First-principles data

Al3 As5 Ga2 In1 P1 (Cm); GFN1-xTB (tight binding); incompressibility 64 GPa
Pt2Ni3Cu5 intermetallic (P-6m2); PBEsol; incompressibility 208 GPa
Hf3Cu2Al7 (R-3m); PBEsol; incompressibility 126 GPa
As1 In4 P1 Sb2 (I-4); GAM; incompressibility 38 GPa
Nb6Mn5Ru intermetallic (Immm); r2SCAN; incompressibility 235 GPa
Co3Zn (P4/mmm); PET-OMat-S (machine-learned potential); incompressibility 158 GPa
Co3Pd2 (P-6m2); PBEsol; incompressibility 218 GPa
MnRuCoSn intermetallic (F-43m); PBEsol; incompressibility 204 GPa